DFT results

[DFT (PBE)] La₂ScO₄ in Cmce: density = 6.11 g/cm^3, formation energy ΔEcp relative to the most competing phases = 133 meV per atom, atomization energy per atom = 6.77 eV/atom, density of states at the Fermi energy = 0.45 per eV per atom